DFT results

* Nb at the Σ17 (530)[001] symmetric tilt grain boundary in bcc Mo, one solute atom per 0.87 nm²: r²SCAN (remark: this method missed its lab check) min E_seg vs. substitutional solute in bulk Mo (E_seg < 0: segregation favored) -0.21 eV
* Ti segregated to the coincidence interface between Mo(110) and Si-terminated 3C-SiC(111), interfacial solute density of one atom per 0.84 nm², 6:5 surface cells in coincidence at 19.5°, SiC side strained by 2.3% and 0.2%: GGA-PBEsol (remark: not checked against measurements; an idealized interface, with no sites tried inside the SiC) min E_seg vs. substitutional solute in bulk Mo (E_seg < 0: segregation favored) -0.12 eV
* interfacial Si at coincident Mo(110)/TiN(001), interfacial solute density of one atom per 0.84 nm², 12:10 surface cells in coincidence at 26.2°, TiN side strained by -1.9% and -4.1%: r²SCAN (remark: not checked against measurements; an idealized interface, with no sites tried inside the TiN) min E_seg vs. substitutional solute in bulk Mo (E_seg < 0: segregation favored) -1.51 eV
* Ta solute at the CSL-matched Mo(110)‖Ru(0001) interface, on the Mo site 1.2 Å from the interface, 1 solute atom per 1.05 nm², 15:16 surface cell match, 24.7° rotation, Ru strained by 3% and 0.9%: r²SCAN (remark: not checked against measurements; an idealized interface, with no sites tried inside the Ru) E_seg vs. substitutional solute in bulk Mo (E_seg < 0: segregation favored) -0.06 eV
* interfacial Cl in the Mo(110)/Ta-TaN(0001) coincidence interface (Ta-terminated TaN, WC structure type), substituting at the most open Mo lattice site, areal density one solute per 1.05 nm², 15:14 cell matching, rotation angle 0.4°, TaN in-plane strains of 1.4% and -0.7%: r²SCAN (remark: not checked against measurements; an idealized interface, with no sites tried inside the TaN) E_seg vs. substitutional solute in bulk Mo (E_seg < 0: segregation favored) -0.49 eV
* zirconium at the coincidence-lattice interface of molybdenum (110) with the aluminum-terminated (0001) face of α-phase Al2O3, substituting at the most open Mo lattice site, areal density one solute per 0.77 nm², 11:4 cell matching, rotation angle 7.1°, Al2O3 in-plane strains of 2.4% and -3.9%: r²SCAN (remark: not checked against measurements; an idealized interface, with no sites tried inside the Al2O3; the cell's two interfaces act on each other across the thin layer) E_seg vs. substitutional solute in bulk Mo (E_seg < 0: segregation favored) -0.37 eV
* P-decorated Mo(110)–bcc Ta(110) coincidence interface, A = 0.63 nm² per solute, coincidence lattice of 9:8 surface meshes, azimuthal rotation 19.5°, Ta strained by 1.1% and 1.1%: r²SCAN (remark: not checked against measurements; an idealized interface, with no sites tried inside the Ta; an atom of the conductor has entered the other material) min E_seg vs. substitutional solute in bulk Mo (E_seg < 0: segregation favored) -1.98 eV